Calculated properties

HSE06+D3 predicts that WMo2Te6 (Cm, #8) has a V/N of 23.1 Å3/atom. phonons alone in r2SCAN, at 300 K predicts that Y2Al2I (P63/mmc, #194) has a r2SCAN electron mean free path at 300 K of 9.6 nm. HSE06 gives orthorhombic SiS2 (Ibam) a calculated bandgap energy of 3.76 eV. r2SCAN+rVV10 with independent particles and r2SCAN+rVV10's gap, at long wavelengths gives Cs2PoI6 (Fm-3m, #225) a static birefringence Δn (IPA) of 0.000 and a long-wavelength refractive index (IPA) of 2.48. PBEsol gives BaPo(BO3)2 (R-3, #148) (window: 120 400) a dominant Raman peak position (120–400 cm⁻¹ window) of 382 cm^-1, a scattering efficiency S of the strongest band at Raman shifts from 120 to 400 cm⁻¹ of 331.3 10⁻⁹ per cm and steradian, a combined scattering efficiency of all Raman peaks from 120 to 400 cm⁻¹ (longitudinal optical phonons omitted) of 470.2 10⁻⁹ per cm and steradian, an area of the most intense Raman band in the 120–400 cm⁻¹ range as a percentage of the full-spectrum area of 48 % and a maximum zone-center phonon frequency without the nonanalytic correction of 1212 cm^-1. r2SCAN predicts that Nb5Se2S2 (C2/m, #12) has a volumetric mass density of 7.03 g cm⁻³, a signed distance to the hull of all other phases (positive above) of 8 meV per atom, an atomisation energy per atom of 5.71 eV atom⁻¹ and an electronic density of states at the Fermi level N(E_F) of 0.52 per eV per atom. Boltzmann equation in PET-MAD, on a structure that the potential relaxed and DFT didn't gives LuScAl2O6 (P21/m, #11) (temperature: 300) a mean phonon thermal conductivity κ_ph at 300 K from the Peierls-Boltzmann equation with a learned interatomic potential of 7.75 W/m·K, a BTE-calculated κ_latt in the direction of easiest heat flow at 300 K (ML interatomic potential) of 8.30 W/m·K, a Boltzmann-transport lattice thermal conductivity κ_l along the poorest-conducting direction at 300 K from a machine-learned force field of 6.67 W/m·K, a highest-to-lowest directional ratio of lattice thermal conductivity κ_l at 300 K obtained by solving the BTE with a machine learning potential (MLP) of 1.24, a directionally averaged lattice thermal conductivity κ_L of the isotopically pure crystal at 300 K from the phonon BTE with an ML potential of 7.76 W/m·K and an average fractional linewidth Γ/ω at T = 300 K from the phonon BTE with an ML potential of 1.4 %. r2SCAN predicts that CsB(OH)4 (P4212, #90) (NM calculation) has a ΔE_f of -1.63 eV atom⁻¹.